Computed values

Q: What does DFT (PBEsol) give for monoclinic (P21/c) Hf0.5Zr0.5O2 with Al on 6.25% of cation sites and F on 3.12% of anion sites (no applied stress, one SQS realization with cell contents Hf15Zr15Al2O62F2) (remark: not checked against measurements)?
A: The calculated VBM–CBM gap (counting any defect levels) is 3.8 eV.

Task: estimate the DFT (PBEsol) result for the band of the rock of CH3 bonded to N (mixed with the antisymmetric deformation of CH3 bonded to N; the higher in wavenumber of 2 such; 4 modes per cell) at the reacting site after the step Ti(NMe2)4 → Ti(NMe2)3* + NMe2* on Ru(0001)-(2×2)-O (hcp hollow, 1/4 ML) (1.0 nm² supercell) (remark: not checked against measurements; the product may have lower forms).
Answer: IIR per cell (E ⊥ surface) 12 km/mol

Task: estimate the RPBE on rescaled r2SCAN geometries result for interstitial O in Ta5N6 (P63/mcm) (another low site, O next to 4 Ta and 6 N, 1.79 Å from the nearest ideal Ta site) (remark: not checked against measurements; the real crystal is probably full of vacancies, unlike this ideal one).
Answer: ΔE without ZPE vs. the lowest-energy r2SCAN site (O next to 3 Ta and 4 N) 0.12 eV

Task: estimate the PBE0-D3(BJ)//ωB97X-D3(BJ) result for the gas-phase reaction Mo(N(CH3)2)4 + cyclo[NHSiH2NHSiH2] → Mo(cyclo[NSiH2NHSiH2])(N(CH3)2)3 + HN(CH3)2 (second reactant: a molecular model of a silazane ring of two Si; surface modeled: silicon nitride) (remark: not checked against measurements; a structure keeps a stray imaginary mode).
Answer: ΔH of reaction at 298 K -3.7 kJ/mol

Q: What does r2SCAN meta-GGA give for Si3Ge (P-4m2) with Be on 6.25% of the Ge sites (7.5×10²⁰ cm⁻³) (ordered alloy, periodic array of neutral dopants, at the undoped r2SCAN lattice, no spin-orbit coupling) (remark: the same calculation in HSE06 missed its lab check)?
A: The calculated shift in bandgap energy from the undoped to the doped crystal (host-like band edges) is -0.063 eV.

Task: estimate the r2SCAN meta-GGA result for an O atom (bonded to 3 In; to 4 In without the defect; 3.02 Å from the defect) at an O vacancy holding one H (charge -1; as H on metal; the missing O was bonded to 3 In; nearest metals In at 1.9 Å, In at 2.0 Å, In at 3.4 Å, In at 3.5 Å and Zn at 3.5 Å) in amorphous In-Zn oxide (In:Zn = 5:1) (remark: not checked against measurements; a learned potential made the glass; it may ionize in a larger cell; metals trap two of the electrons, and in HSE06 such forms are almost never as stable as charge +1; without the cell's charged background, about 0.2 eV higher per unit of positive charge; with the core hole its sign may differ).
Answer: O 1s binding energy shift in the initial-state approximation, relative to the O mean in the pristine film -0.70 eV and change in the atom's initial-state O 1s binding energy on introducing the defect -0.53 eV

Q: What does HSE06 hybrid DFT give for the Be-Ca pair (BeGa–CaGa) in wurtzite gallium mononitride (P63mc, no. 186) (charge -1, spin 1/2, about C1 symmetry, nucleus: Ga with 4 N at 1.92 to 1.96 Å, 1.96 Å from the atom with the most spin) (remark: the isotropic part lacks core polarization)?
A: The ⁶⁹Ga isotropic hyperfine coupling is -96.0 MHz and the dipolar hyperfine coupling T(⁶⁹Ga) (A∥ = A_iso + 2T) is -1.34 MHz.

Q: What does HISS give for vanadium substituting for La in hexagonal lanthanum sesquioxide (total magnetization (μB): 2 for q = 0, 3 for q = -1) (remark: one vibration describes it poorly; from an extrapolated curve; such values missed their lab check)?
A: The Huang–Rhys factor S for relaxation in charge state -1 from the geometry of charge state 0 is 83.

Task: estimate the PBEsol on HSE06 geometries result for the Ca-Li pair (Ca_Ga–Li_i) in monoclinic gallium sesquioxide (charge +1, spin 1/2, on the Ga site with 6 O at a mean 2.00 Å, about C1 symmetry, nucleus: Ga with 6 O at 1.94 to 2.07 Å, 2.07 Å from the atom with the most spin) (remark: the isotropic part lacks core polarization).
Answer: ⁶⁹Ga isotropic hyperfine coupling -37.8 MHz and dipolar hyperfine coupling T(⁶⁹Ga) (A∥ = A_iso + 2T) -0.29 MHz

Task: estimate the HSE06 on r2SCAN geometries result for an O atom (bonded to 2 Ga and 2 Zn; 3.13 Å from the defect) at interstitial H (charge -1; as a hydroxyl; nearest metals Zn at 2.3 Å, Zn at 2.4 Å, Zn at 2.6 Å, Ga at 2.8 Å and Ga at 3.5 Å) in amorphous In-Ga-Zn oxide (In:Ga:Zn = 1:2:1) (remark: such values missed their lab check; a learned potential made the glass; metals trap two of the electrons, and in HSE06 such forms are almost never as stable as charge +1; includes a lasting rearrangement of the glass).
Answer: C_Q(¹⁷O) -3.88 MHz

Task: estimate the r2SCAN+rVV10 result for the clean Ag(111) surface after uptake of 6.9 N atoms/nm² (surface unit cell of 0.86 nm²) (remark: a rebuilt layer, which a real surface needn't reach; from a provisional projection).
Answer: avg. ICOHP (Ag–Ag back bonds, intact), before modification, surface Ag binding 1 added N -0.60 eV and ⟨ICOHP⟩ of intact Ag–Ag backbonds, after modification, surface Ag with 1 added N -0.54 eV

Q: What does LAK on r2SCAN geometries give for a Ga atom (neighbours O at 1.81, 1.86 and 1.88 Å; H at 1.58 Å; nearest metal Ga at 2.90 Å; 1.58 Å from the defect) at an O vacancy holding one H (charge 0; as H on metal; the missing O was bonded to 1 In and 2 Ga; nearest metals Ga at 1.7 Å, In at 2.1 Å, Ga at 2.4 Å, In at 3.0 Å and Ga at 3.6 Å) in non-crystalline In-Ga oxide of metal composition In:Ga = 1:2 (remark: a learned potential made the glass; it may ionize in a larger cell; this form is never the stable one in HSE06)?
A: The s contribution to the local spin moment in the PAW sphere is 0.007 electrons, the atomic p spin population (PAW sphere) is 0.014 electrons and the l = 2 spin population in the atom's PAW augmentation sphere is 0.003 electrons.

Q: What does r2SCAN on r2SCAN+rVV10 geometries give for a Ta atom (in C6H19N3OTa; bonded to O and 3 N, and to 2 O of the surface) of the adsorbed product of the step O-Ta(NMe2)4* + H2O → O-Ta(NMe2)3(OH)* + HNMe2 (earlier: Ta(NMe2)5 binds at O-H and loses NMe2 as HNMe2) on hydroxylated (-111) surface of monoclinic HfO2 with 2.3 terminal and 2.3 bridging OH groups per nm² (at a coverage of 0.76/nm²) (remark: the product may have lower forms)?
A: The Ta Bader charge (ground state) is 2.74 e, the atoms-in-molecules (AIM) charge on Ta with the core vacancy present and its charge counted is 2.50 e and the number of electrons gained by the adsorbate on core-hole formation from Bader analysis, which overestimates the charge transfer is 0.38.

Q: What does rev-vdW-DF2 give for the band of the antisymmetric N-H stretch of weakly hydrogen-bonded NH2 bonded to Hf and Si (the higher in wavenumber of 2 such; one mode per cell) at the reacting site after the step N-H* + N-Hf(NH2)3* → (N)2Hf(NH2)2* + NH3 (earlier: HfCl4 binds at N-H and loses Cl as HCl, then NH3 replaces the grafted group's Cl with NH2, releasing HCl (three times)) on β-Si3N4(0001) surface terminated with 6.0 NH2 and 6.0 NH per nm² (1.5 nm² supercell) (remark: the product may have lower forms)?
A: The mean bond length ⟨r⟩ of the stretching bonds is 1.023 Å.

Task: estimate the DD-RSH-CAM result for B on As's site in Al2SbAs (P-4m2) (an ordered alloy) (remark: a further charge may be stable).
Answer: highest stable charge q 0.00 e and lowest value of q among the stable charge states -2 e

Task: estimate the harmonic transition-state theory on optB88-vdW//rev-vdW-DF2 result for the surface step MoI4* + Si* → MoI3* + SiI* on the Mo/Si-terminated (110) surface of tetragonal MoSi2 (remark: the same calculation in rev-vdW-DF2 missed its lab check on barriers).
Answer: log10 of the site-normalized forward rate constant in s⁻¹ at unit coverages, 200 °C 0.3, log10 of the site-normalized forward rate constant in s⁻¹ at unit coverages, 300 °C 2.5, log10 of the site-normalized forward rate constant in s⁻¹ at unit coverages, 400 °C 4.1 and common logarithm of the rate constant of the back reaction in s⁻¹ per site, at 300 °C and unit coverages 7.7

Task: estimate the DFT (PBEsol) result for the band of the Si-O stretch of OH bonded to Si (mixed with the motion of the slab's own bonds; 2 modes per cell) at the reacting site before the step O-HfI3* + H → O-HfI2* + HI (earlier: HfI4 binds at O-H and loses I as HI) on α-cristobalite SiO2(101) with 4.9 single silanols per nm² (1.6 nm² cell).
Answer: mean bond length ⟨r⟩ of the stretching bonds 1.636 Å

Task: estimate the RPBE result for titanium(III) nitride (TiN) (Fm-3m, no. 225) (shear plane (111), shear direction [1-10], remaining stresses zero) (remark: past the first instability in r2SCAN).
Answer: true shear stress τ at γ = 21% 28.7 GPa, true shear stress τ at γ = 24.5% 29.1 GPa and true shear stress τ at γ = 28% 28.2 GPa

Task: estimate the HSE06-D3(BJ) on r2SCAN+rVV10 geometries result for one He atom on free-standing monolayer 1H-MoS2 with a hole of one ring (three Mo and three S columns) (at the transition state for permeation).
Answer: largest antiparallel local magnetic moment (magnitude, within the PAW sphere) 0.56 μ_B, largest local magnetic moment (magnitude, within the PAW sphere) 0.66 μ_B and calculated Γ–Γ electronic gap with 72 membrane atoms per supercell 0.88 eV

Task: estimate the HSE06 hybrid DFT result for a Ge atom (bonded to 4 O at 1.73 to 1.75 Å; 1.5 Å into the amorphous GeO2 from the interface) in a stack of GeO2 on (001) germanium (remark: one small model of the interface).
Answer: ground-state Ge partial charge from intrinsic atomic orbitals 1.67 e

Task: estimate the r2SCAN on HSE06 geometries result for Ca on Y's site next to N on O's site in cubic Y2O3 (Ia-3) (charge +2, spin 1, on the Y site with 6 O at a mean 2.28 Å, about C1 symmetry, nucleus: Y with 5 O at 2.13 to 2.28 Å and 1 N at 2.67 Å, 2.67 Å from the atom with the most spin).
Answer: net unpaired spin inside the atomic Voronoi polyhedron 0.013 electrons

Task: estimate the PBEsol ΔSCF on r2SCAN+rVV10 geometries result for a C atom (in C2H5; bonded to 3 H and C; one of 2 alike) of the adsorbed product of the step ZnEt* → Zn* + Et* (earlier: ZnEt2 dissociates at its bond to Et) on adsorbate-free Pt (111) facet (at a coverage of 0.94/nm²) (remark: not checked against measurements; the program warned about the relaxation's electronic state; the product may have lower forms).
Answer: C 1s CLS (reference: C bonded to 3 H and C in gas-phase Et2Zn, work function φ of the adsorbate-free surface added) -0.92 eV

Q: What does rev-vdW-DF2 give for MoCl4 adsorbed on Si-terminated Mo3Si(110) precovered with 7.4 Cl per nm² (1.35 nm² cell) (remark: this method missed its lab check on clean surfaces; the layer rearranges into a higher form than its reference, and a lower one may exist; it may split as it lands)?
A: The shift in adsorption energy vs. the clean surface (positive if weaker) is 2.62 eV.

Task: estimate the r2SCAN meta-GGA result for the F-43m InAs host with yttrium incorporated at 1.56% of the indium lattice positions (2.8×10²⁰ cm⁻³) (non-SOC calculation, ordered array of charge-neutral dopants, undoped r2SCAN+rVV10 cell parameters) (remark: not checked against measurements).
Answer: mean energy of the Y d level in the conduction band relative to the VBM 2.18 eV, lowest energy of the yttrium d level in the conduction band, referenced to the top of the valence band 2.02 eV, upper limit of the conduction-band Y d level above the valence band maximum (VBM) 2.29 eV, proportion of states occupied in the conduction-band Y d level 0.0 % and proportion of the yttrium d level in the conduction band residing on yttrium 37 %

Task: estimate the HISS result for Au substituting for Si (AuSi) in 3C-carborundum (F-43m, no. 216) (total magnetization (μB): 2 for q = -1, 1 for q = -2) (remark: the spin is unsure; such barriers missed their lab check, and real ones can be far lower).
Answer: electron capture barrier Eb (classical, CCD, initial charge state q = -1) 0.00 eV and electron capture barrier from Marcus theory (initial charge state -1) 0.00 eV

Q: What does r2SCAN+rVV10 give for a capacitor stack at 0 V (film: wurtzite Al0.86B0.14N (0001), both electrodes: Ti (0001)) (8 cation planes thick, ordered alloy with zigzag chains of the rarer cation, hcp Ti strained to fit the film, single domain, at the interface that the polarization points away from) (remark: not checked against measurements; an electrode reconstructed; an interface reacted)?
A: The distance between the film's outermost cation plane and the first electrode plane is 2.14 Å, the electrode rumpling (first atomic layer) is 0.12 Å, the electrode Bader charge (half nearest the interface) is 10.67 e/nm², the average Bader charge of the film's outermost N atoms is -2.25 e and the furthest extent of the film's nitrogen beyond its last cation layer towards the electrode is 3.33 Å.

Task: estimate the r2SCAN+rVV10 result for polar Pca2₁ ZrO2 with cation-site La and anion-site H fractions of 6.25% and 3.12% respectively (zero stress, single Zr30La2O62H2 SQS, homogeneous polarization switching via the tetragonal phase) (remark: this method missed its lab check; real films switch at far lower fields).
Answer: intrinsic switching field from the maximum slope of the energy path, forward 9.8 MV/cm and Ec (intrinsic, max. path slope, backward) 5.4 MV/cm

Task: estimate the rev-vdW-DF2 result for the reaction Si2H6* → SiH3SiH2* + H* on Ru/Si-terminated CsCl-type RuSi(110) precovered with 7.2 Cl per nm² (0.97 nm² cell) (remark: the surface itself rearranges; the layer rearranges into a higher form than its reference, and a lower one may exist).
Answer: dTS(Si-H), breaking bond 2.63 Å, modulus of the imaginary harmonic frequency of the transition structure on a rigid slab 467 1/cm, net adsorbate charge at the transition state from Bader analysis 0.40 e and ZPE(TS) − ZPE(reactant state) 0.03 eV

Q: What does r2SCAN meta-GGA give for an O atom (bonded to 3 Ga; 3.56 Å from the defect) at interstitial H (charge +1; as a hydroxyl; nearest metals Ga at 2.3 Å, Zn at 2.3 Å, Ga at 2.4 Å, Ga at 2.5 Å and In at 2.8 Å) in amorphous In-Ga-Zn oxide (In:Ga:Zn = 1:4:1) (remark: not checked against measurements; a learned potential made the glass; without the cell's charged background, about 0.2 eV higher per unit of positive charge; with the core hole its sign may differ)?
A: The O 1s binding energy shift in the initial-state approximation, relative to the O mean in the pristine film is 0.77 eV and the change in the atom's initial-state O 1s binding energy on introducing the defect is 0.23 eV.

Q: What does r2SCAN+rVV10 on rescaled rev-vdW-DF2 geometries give for atomic S on ferromagnetic Co(0001) facets (S areal density 2.1 nm⁻², minimum-energy site) (remark: the same calculation in rev-vdW-DF2 missed its lab check on pure metals)?
A: The energy of adsorption per S atom from H2S gas with release of H2 gas (negative for an exothermic process) is -1.98 eV.

Task: estimate the CCSD(T)//ωB97X-D3(BJ) result for MoO2F2 + SiCl3 → MoO2F + SiCl3F (abstraction, gas phase) (remark: the same calculation in ωB97M-V missed its lab check on activation energies; its basis overbinds saddles with such heavy atoms, so the barrier is probably too low).
Answer: ΔH‡ (298 K, doublet path, vs. separated reactants) 3.4 kJ/mol

Q: What does rev-vdW-DF2 give for the reaction Ti(CH3)2Cp2* + H* → Ti(CH3)2(Cp)* + CpH* on Si-terminated TiSi(210) (axes b < c < a) (remark: this method missed its lab check; the path may rise further; only an estimate, as no saddle converged)?
A: The reaction barrier referenced to the separately adsorbed reactants is 1.40 eV.